USb2O6 [C2/m], sheet, 2 layers by PBEsol+D3(BJ)-ATM+SOC -> electron affinity (EA) 4.49 eV
(110) HfRb4Te4 surface [I-42m, tetragonal], 20.9 Å film by DFT-r2SCAN -> electron affinity (EA) 1.73 eV
LuO4Y, slab cut parallel to the (010) plane, about 7 Å thick (on the ordered crystal's own axes), with Sc for the outermost Lu by DFT-r2SCAN -> electron affinity (EA) 1.29 eV
(11-20) Br6CdCsSc surface [P312, trigonal], 7.0 Å film by DFT-r2SCAN -> electron affinity (EA) 3.70 eV
(10-11) Br6Ca2Pb surface [P-31m, trigonal], 9.0 Å film by MVS -> electron affinity (EA) 2.94 eV
(110) Br2Cs surface [I4/mmm, tetragonal], 10.3 Å film by WC -> electron affinity (EA) 3.54 eV
HgGa2Se2 [C2/m], (010) surface, 3.7 Å film by DFT-PBEsol -> electron affinity (EA) 3.79 eV
CsNa5Bi2 [P3m1], (11-20) surface, 10.9 Å film by DFT (LDA) -> electron affinity (EA) 2.61 eV
(110) beta-lead dioxide surface [P4_2/mnm, tetragonal], 7.1 Å film by optB86b-vdW -> electron affinity (EA) 7.40 eV
(100) Cl4FeLi surface [I-4, tetragonal], 5.6 Å film by DFT-r2SCAN -> electron affinity (EA) 5.86 eV
(100) Al4InPSb4 surface [I-4, tetragonal], 19.2 Å film by HSEsol -> electron affinity (EA) 4.27 eV
(11-20) Br2Sr2Te surface [P-3m1, trigonal], 9.5 Å film by r2SCAN+rVV10 -> electron affinity (EA) 1.99 eV
TiSn2S6, V substituting for Sn in a sheet, 12.5% V by N12-SX -> electron affinity (EA) 5.91 eV
(11-20) CdGeO6Te surface [P312, trigonal], 5.1 Å film by mBEEF -> electron affinity (EA) 6.22 eV
CsVO3 [Pbcm], (010) surface, 6.1 Å film by DFT-PBEsol -> electron affinity (EA) 2.91 eV
K2HgSnSe4 [I-42m], (001) surface, 10.4 Å film by DFT-HSE06 -> electron affinity (EA) 5.28 eV